Calculated properties

Calculations on N diffusion along the Σ3 (110) twist grain boundary in bcc Mo with RPBE (remark: the same calculation in r2SCAN missed its lab check) yield an activation energy for migration of interstitial N along [1-12] of 1.50 eV and an activation energy for migration of interstitial N along [1-1-1] of 1.51 eV.